DFT results

With HSE06 hybrid DFT, we obtain for Ge_Al (next to 8 Al and 4 Mg) in MgAl2 (No. 70) (1-in-16 replacement) a density of states within about 0.4 eV of the Fermi level of 0.366 states/eV per atom. Calculations on Pt substituting for Pd in Sr2PdNiAs4 (Pm) (1 in 4) with DFT (PBEsol) yield a density of states within about 0.4 eV of the Fermi level of 0.401 states/eV per atom. With r2SCAN meta-GGA, we obtain for La3MnRu5Sb6 (No. 35) (close dopant pair) a density of states within about 0.4 eV of the Fermi level of 0.593 states/eV per atom, a spin polarisation near the Fermi level of -13.03 %, a net spin moment of the cell of 7.27 μB and a largest spin moment on one atom of 3.770 μB. With HSE06 hybrid DFT, we obtain for ZrNbAl4 (F-43m) a density of states within about 0.4 eV of the Fermi level of 0.334 states/eV per atom. Calculations on Mn2Ni3Ge (No. 166) with HISS yield a density of states within about 0.4 eV of the Fermi level of 0.258 states/eV per atom, a spin polarisation near the Fermi level of -28.24 % and a largest spin moment on one atom of 4.436 μB. Calculations on Y10In3Te3 (No. 189) with r2SCAN+rVV10 yield a density of states within about 0.4 eV of the Fermi level of 0.695 states/eV per atom. With DFT (PBEsol), we obtain for Cu_Ni in IrNi2 (No. 139) (1-in-18 replacement) a density of states within about 0.4 eV of the Fermi level of 1.640 states/eV per atom. Calculations on Au_Nb in 1T-NbS2 (No. 164) (1-in-9 replacement) with r2SCAN meta-GGA yield a density of states within about 0.4 eV of the Fermi level of 0.473 states/eV per atom. Calculations on Te_Se in 1T-VSe2 (No. 164) (1-in-18 replacement) with HSE06+D3(BJ) yield a density of states within about 0.4 eV of the Fermi level of 0.255 states/eV per atom, a spin polarisation near the Fermi level of 41.95 %, a net spin moment of the cell of 10.19 μB and a largest spin moment on one atom of 1.617 μB. With HISS+SOC, we obtain for CoGa4Al (No. 140) a density of states within about 0.4 eV of the Fermi level of 0.289 states/eV per atom. With OFR2, we obtain for Mg3Y3PtCuZn (No. 143) a density of states within about 0.4 eV of the Fermi level of 0.774 states/eV per atom. With r2SCAN+SOC, we obtain for Va_Au⁰ (site 4 of 4) in Au4Ga3Sn3 (No. 156) (40-atom simulation cell) a density of states within about 0.4 eV of the Fermi level of 0.340 states/eV per atom.